First-principles data

GGA-PBEsol run on (101) surface of α-cristobalite SiO2 with 4.9 Q³ silanols/nm², band of the Hf-O stretch of OH bonded to Hf (one mode per cell) at the reacting site after the step O-HfCl3* + H2O → O-HfCl2(OH)* + HCl (earlier: HfCl4 binds at O-H and loses Cl as HCl), in-plane cell area of 1.6 nm² (remark: the product may have lower forms) finished: avg. bond length (stretching bonds) = 2.006 Å
rev-vdW-DF2 run on Si(111), with one H on each top Si atom, band of the symmetric C-H stretch of CH3 bonded to C (3 modes per cell) at the reacting site after the step Si-H* + Hf(NEtMe)4 → Si-Hf(NEtMe)3* + HNEtMe, 1.2 nm² cell (remark: the product may have lower forms) finished: avg. bond length (stretching bonds) = 1.103 Å